{"formula": "IrO2", "sg": "P4_2/mnm", "case": "Mg_Ir, Δμ_i ≤ 0 and vacancy E_f ≥ 0 as the only bounds on the rich limits, no limits from other compounds", "xc": "RPBE on r²SCAN geometries", "remark": "not checked against measurements", "solution energy of Mg under Ir-rich conditions, relative to bulk Mg [eV]": -4.15, "solution energy of Mg under O-rich conditions, relative to bulk Mg [eV]": -5.98}
{"formula": "TiN", "case": "vacant titanium site adjacent to a substitutional vanadium impurity at the titanium site, at the global minimum of its migration energy profile", "xc": "r2SCAN", "remark": "a rival form or path lies close; not checked against measurements", "minimum principal component of the elastic dipole tensor (positive = expansive) [eV]": -8.0, "middle principal value of the elastic dipole tensor P_ij (positive = expands the crystal) [eV]": -7.0, "P_1 (elastic dipole principal values ordered P_1 ≥ P_2 ≥ P_3, positive for dilatation of the crystal) [eV]": -7.0}
{"formula": "bare θ-TaN(0001), ending in Ta", "case": "O atom (in C5HF6O2; bonded to C, and to 3 Ta of the surface; one of 2 alike) of reacted hexafluoroacetylacetone (enol) (split into C5HF6O2 (on Ta) and H (on Ta)), surface concentration Γ = 1.12 nm⁻²", "xc": "PBEsol ΔSCF on r²SCAN+rVV10 geometries", "remark": "its lab check passed, but had no case like this; the surface is metastable, as it has a lower form; other products may be lower", "O 1s BE (vs. E_F, one-point calibration to experiment) [eV]": 532.78}
{"formula": "calcium- and hafnium-codoped wurtzite Al0.75Sc0.25N, with 4.17% and 4.17% of cation sites occupied, respectively", "case": "zero stress, single Al32Sc12Hf2Ca2N48 SQS, lowest-energy unconstrained switching path found, 48 f.u. reversed", "xc": "HSE06 on r²SCAN+rVV10 geometries", "calculated E_g (at the transition state) [eV]": 3.93}
{"formula": "HF2⁻-driven Si-O bond-breaking step of Si(CH3)2-O within the low-k organosilicate model ring Si(CH3)2O(SiH2O)2, in water", "case": "3 extra explicit H2O, [etchant] = 1 M, associative pathway", "xc": "LC-ωPBE-D3(BJ)/SMD//B3LYP-D4", "remark": "this method missed its lab check; the change with temperature is unreliable", "common logarithm of the transition-state theory (TST) rate per bond per second in 1 molar etchant at 80 °C": -2.5}
{"formula": "O at a subsurface interstitial site of the Si/Ti-terminated Ti5Si3(0001) surface", "case": "adsorbate density 10.4 O nm⁻² (5/cell), lowest-energy subsurface position of the weakest-bound atom for depths down to 2.15 Å, remaining adsorbates on the surface", "xc": "rev-vdW-DF2", "height of O relative to the top atomic plane of the clean surface [Å]": -1.37, "distance between O and the closest Ti atom [Å]": 2.10, "nearest-neighbor O–O distance between this atom and the rest of the layer [Å]": 2.85, "atoms-in-molecules (AIM) charge of oxygen [e]": -1.38}
{"formula": "bare wurtzite ZnO(10-10)", "case": "surface Zn atom (bonded to 3 O, and to F of the adsorbate; 0.2 Å above the adsorbate-free surface's top heavy atom; one of 2 alike) beside reacted ClF3 (split into ClF2 (on O and Zn) and F (on Zn)), coverage 0.75 per nm²", "xc": "r²SCAN on r²SCAN+rVV10 geometries", "remark": "other products may be lower", "initial-state Bader charge of Zn (no core hole) [e]": 1.38, "Bader charge of Zn with the core hole (hole charge included) [e]": 1.95, "max–min spread in initial-state Zn 2p3/2 chemical shifts among like atoms [eV]": 0.12}
{"formula": "MgZn3Se4", "sg": "P-43m", "case": "Fe on Zn's site, an ordered alloy", "xc": "HSE06", "shortest Fe–Se separation, defect charge +1 [Å]": 2.42, "Fe displacement from the ideal lattice site, charge state +1 [Å]": 0.01, "shortest Fe–Se separation, defect charge 0 [Å]": 2.49, "Fe displacement from the ideal lattice site, charge state 0 [Å]": 0.00}